Ni5O6 [No. 12], gap: own, wavelength: 365, period: 100, width: 30, height: 150 / Meep, on r2SCAN / WGP ER (λ = 365 nm) 18.9 dB / 365 nm transmittance as a wire-grid polarizer 66 %
Ca3CoNb2O9 [No. 14] / r²SCAN / maximum on-site magnetic moment 2.57 μB / magnetization 0.00 T / E(lowest non-FM order) − E(FM) -2 meV per magnetic atom
ordered Mg0.5Zn0.5S [No. 33] / DD-RSH-CAM with spin-orbit coupling / calculated energy by which the lowest direct gap exceeds the band gap with the DD-RSH-CAM functional 0.00 eV
FeIrO4 [No. 65] / r2SCAN+U / net spin moment 0.00 μ_B/atom
Rh5Cu [No. 123] / r2SCAN, from the optical spectrum / intraband plasma energy ħω_p 7.11 eV
NiNbO4 [No. 109] / r²SCAN (remark: without scattering by spins) / lattice thermal conductivity along the a axis at 300 K from the Boltzmann transport equation with r2SCAN 5.25 W m-1 K-1 / b-axis κl at T = 300 K obtained by solving the BTE with the r²SCAN functional 5.25 W m-1 K-1 / c-axis lattice thermal conductivity at 300 K from the Boltzmann transport equation with r2SCAN 7.01 W m-1 K-1 / isotope-pure κph at T = 300 K, averaged over directions (BTE, r2SCAN) 5.86 W m-1 K-1 / largest principal value of the r2SCAN BTE lattice thermal conductivity tensor at 300 K 7.01 W m-1 K-1
Y3Au4Ga7 [No. 71] / r²SCAN / mean atomic volume 19.2 Å^3/atom
SbTeSe3 [No. 11] / r2SCAN, intrinsic part, bands filled at 300 K / σSH (r2SCAN, spin ∥ spin current) 130 ħ/e S/cm / spin Hall conductivity (r2SCAN) 1 ħ/e S/cm